With hybrid DFT (HSE06), we obtain for SnGe2Se3 (P4/mmm) (remark: doubtful: the step to a band edge, which was taken from another method's bands, may not hold here) a calculated band gap of 0.00 eV.